First-principles data

## MgPtNiAl [F-43m], (110) surface, 12.8 Å film
r²SCAN+rVV10 results
mean density of states in a window of roughly ±0.2 eV centred on E_F: 0.487 states/eV per atom

## tetragonal Ni4Cu3Zn(100) surface [I4/mmm], 9.9 Å film
HISS results
remark: doubtful
mean density of states in a window of roughly ±0.2 eV centred on E_F: 0.247 states/eV per atom

## monoclinic Ca2Cu2Si(010) surface [C2/c], 11.0 Å film
r2SCAN results
mean density of states in a window of roughly ±0.2 eV centred on E_F: 0.409 states/eV per atom

## tetragonal ZrCrB(001) surface [P4/nmm], 20.1 Å film
LDA (VWN) results
mean density of states in a window of roughly ±0.2 eV centred on E_F: 0.613 states/eV per atom

## rhombohedral SrNiCu2(11-20) surface [R-3m], 8.2 Å film
HSE06 results
mean density of states in a window of roughly ±0.2 eV centred on E_F: 0.320 states/eV per atom

## orthorhombic Sr3Mg2Au3Sn(010) surface [Amm2], 20.2 Å film
N12 results
mean density of states in a window of roughly ±0.2 eV centred on E_F: 0.605 states/eV per atom

## tetragonal Rh2NiGa3 [P4/mmm]
r2SCAN results
mean density of states in a window of roughly ±0.2 eV centred on E_F: 0.479 states/eV per atom

## hexagonal Ti3Cu4Ge2 [P-62m]
r²SCAN+rVV10 results
mean density of states in a window of roughly ±0.2 eV centred on E_F: 0.449 states/eV per atom

## trigonal ordered Ba0.5Ca0.5ZnSn [P-3m1]
r2SCAN results
mean density of states in a window of roughly ±0.2 eV centred on E_F: 0.157 states/eV per atom

## Cu3Ge [Pm-3m]
r²SCAN+SOC results
mean density of states in a window of roughly ±0.2 eV centred on E_F: 0.302 states/eV per atom
Fermi-surface average of v_F: 10.15 10⁵ m/s

## Ca5Zn4Ge, (110) film, about 10 Å thick (on the ordered crystal's own axes), with Li for the outermost Ca
r2SCAN results
mean density of states in a window of roughly ±0.2 eV centred on E_F: 0.431 states/eV per atom

## rhombohedral Ru5Ni(10-10) surface [R32], 6.6 Å film
r2SCAN results
mean density of states in a window of roughly ±0.2 eV centred on E_F: 1.302 states/eV per atom

## Mg3Y2Sc [P4/mmm], (110) surface, 7.8 Å film
HSE06 results
mean density of states in a window of roughly ±0.2 eV centred on E_F: 0.850 states/eV per atom

## ZrNb3Al2C2 [P3m1], (11-20) surface, 6.3 Å film
PBEsol results
mean density of states in a window of roughly ±0.2 eV centred on E_F: 0.720 states/eV per atom

## Cs2IrCl4Br2 [I4/mmm], (101) surface, 11.9 Å film
PBEsol results
mean density of states in a window of roughly ±0.2 eV centred on E_F: 0.833 states/eV per atom
DOS spin polarization near E_F: -74.87 %
highest spin magnetic moment among all atomic sites: 0.536 μ_B

## tetragonal Ag5Cu3(100) surface [I4mm], 5.9 Å film
r²SCAN+SOC results
remark: doubtful
mean density of states in a window of roughly ±0.2 eV centred on E_F: 0.336 states/eV per atom